DFT results

Formula	Symmetry	System	Functional	Remark	Result
hydroxylated monoclinic HfO2(-111), with 2.3 terminal OH and 2.3 bridging OH per nm²	-	surface O atom (bonded to 2 H and Hf; 0.2 Å above the adsorbate-free surface's top heavy atom) beside intact adsorbed Co(CO)3(NO), coverage 0.76 per nm²	r²SCAN on r²SCAN+rVV10 geometries	a bond of the surface opens	Bader charge of O (ground state) -1.29 e; Bader charge of O (with the core hole, counting its charge) -1.05 e
bixbyite In$_2$O$_3$	Ia$\bar{3}$, no. 206	Si–Zn defect pair (SiIn–ZnIn), charge 0, on the In site with 6 O at 2.13 to 2.23 Å, atom: O with 1 Si at 1.65 Å and 2 In at 2.33 Å, 1.7 Å from the defect	r²SCAN	-	Bader charge of O (ground state) -1.51 e; change in the Bader charge of O (from the perfect crystal) -0.22 e